When P trapped at a vacancy of Si in MoSi2 [I4/mmm] (P next to 5 Mo and 9 Si, including the vacancy's formation, P taken from P2 gas, removed Si referred to the pure element) is calculated with PBEsol on rescaled r2SCAN geometries (remark: not checked against measurements; vacancy energies converge slowly with the cell's size in this crystal), the E<sub>sol</sub> (no ZPE) is -0.92 eV and the E<sub>sol</sub> incl. r2SCAN ZPE is -0.89 eV. When an extra Ag atom in amorphous LaAlO3 (charge +1, Fermi level at mid-gap, mean over cells' lowest sites) is calculated with DD-PBE0 on r2SCAN geometries (remark: not checked against measurements; a learned potential made the glass), the incorporation energy relative to an isolated Ag atom is -1.28 eV. We ran r²SCAN on the bound C–vacancy pair, with the vacancy on the N site, in TiAlN<sub>2</sub> [I4<sub>1</sub>/amd] (C next to 3 Al and 3 Ti, including the vacancy's formation, C taken from CH4 with release of H2, removed N referred to the pure element) (remark: not checked against measurements) and found that its E<sub>sol</sub> (no ZPE) is 3.45 eV and its ZPE-corrected solution energy is 2.91 eV. When interstitial I in W [Pm-3n] (most stable site, I next to 9 W, host W displaced off the lattice sites, I taken from I2 gas) is calculated with PBEsol on rescaled r2SCAN geometries (remark: not checked against measurements; the small cell strains the interstitial, raising its energy), the E<sub>sol</sub> (no ZPE) is 11.12 eV and the E<sub>sol</sub> incl. r2SCAN ZPE is 11.15 eV. We ran PBEsol on rescaled r2SCAN geometries on interstitial Br in TaC [Fm-3m] (most stable site, Br takes a site of C and pushes that atom out, Br next to 6 C and 6 Ta, host C displaced off the lattice sites, Br taken from HBr with release of H2) (remark: not checked against measurements; the small cell strains the interstitial, raising its energy) and found that its E<sub>sol</sub> (no ZPE) is 10.88 eV and its E<sub>sol</sub> incl. r2SCAN ZPE is 10.90 eV. We ran RPBE on r2SCAN geometries on a tin atom occupying a nitrogen lattice site (Sn<sub>N</sub>) in hafnium nitride [Fm-3m] (rich limits set by the pure elements or spontaneous vacancies, ignoring other compounds) (remark: not checked against measurements) and found that its dissolution energy of Sn from bulk Sn (Hf-rich) is 7.31 eV and its dissolution energy of Sn from bulk Sn (N-rich) is 8.08 eV. We ran r2SCAN+rVV10 on r2SCAN geometries on an added cobalt atom in sp²-hybridized amorphous BN (charge 0, mean over cells' lowest sites) (remark: not checked against measurements; the glass is a bond-switching model; the glass settled further in some cells; charge or spin leaves the guest in some cells; an electronic state is unsure) and found that its solution energy relative to bulk Co is 1.54 eV and its incorporation energy relative to an isolated Co atom is -3.35 eV. When B trapped at a vacancy of C in Ta2C [P-3m1] (B next to 6 Ta, including the vacancy's formation, B taken from α-rhombohedral B, removed C referred to the pure element) is calculated with PBEsol on rescaled r2SCAN geometries (remark: not checked against measurements), the E<sub>sol</sub> (no ZPE) is 0.72 eV. We ran HSE06 on r2SCAN geometries on an extra Co atom in organosilicate glass (SiCOH) with CH<sub>2</sub> as a quarter of its bridges (charge +1, Fermi level at mid-gap, mean over cells' lowest sites) (remark: not checked against measurements; the glass is a bond-switching model) and found that its incorporation energy relative to an isolated Co atom is -1.24 eV. We ran RPBE on rescaled r2SCAN geometries on F trapped at a vacancy of Ni in NiSi2 [Fm-3m] (F next to 2 Si, one Si atom moved from its own site to a site of Ni, including the vacancy's formation, F taken from HF with release of H2, removed Ni referred to the pure element) (remark: not checked against measurements) and found that its E<sub>sol</sub> (no ZPE) is 4.05 eV and its E<sub>sol</sub> incl. r2SCAN ZPE is 4.00 eV. When nitrogen in an interstitial position (N<sub>i</sub>) in trinickel aluminide [Pm-3m] (most stable site, N next to 6 Ni, N taken from NH3 with release of H2) is calculated with r2SCAN+rVV10 on rescaled r2SCAN geometries (remark: not checked against measurements; run without spin, though r2SCAN would give the crystal moments), the E<sub>sol</sub> (no ZPE) is 0.61 eV and the E<sub>sol</sub> incl. r2SCAN ZPE is 0.21 eV. We ran RPBE on r2SCAN geometries on a zirconium atom occupying an aluminum lattice site (Zr<sub>Al</sub>) in OsAl [Pm-3m] (remark: not checked against measurements) and found that its dissolution energy of Zr with elemental bulk Zr and Al as reference states is -0.12 eV. When chromium in an interstitial position (Cr<sub>i</sub>) in titanium [P6<sub>3</sub>/mmc] is calculated with optB86b-vdW on r2SCAN geometries (remark: not checked against measurements), the solution energy of Cr relative to bulk Cr is 1.89 eV. When vacancy-trapped argon in ruthenium [P6<sub>3</sub>/mmc] (Ar next to 12 Ru, including the vacancy's formation, Ar taken from Ar gas) is calculated with PBEsol on rescaled r2SCAN geometries (remark: not checked against measurements), the E<sub>sol</sub> (no ZPE) is 8.63 eV and the E<sub>sol</sub> incl. r2SCAN ZPE is 8.65 eV. We ran PBEsol on r2SCAN geometries on tin interstitial in amorphous Ru<sub>50</sub>Zr<sub>50</sub> (relaxed from the largest voids, mean over sites) (remark: not checked against measurements; a learned potential made the glass) and found that its solution energy relative to bulk Sn is -0.43 eV. When one CO molecule in glassy GeSe<sub>2</sub> (at one cell's lowest site, centred 3.41 Å from the nearest atom of the undisturbed glass, closest contact C to Se 3.16 Å) is calculated with r2SCAN+rVV10 (remark: not checked against measurements; a learned potential made the glass), the incorporation energy relative to the isolated gas species (negative if bound) is -0.31 eV and the zero-point energy correction to the solution energy is 0.03 eV.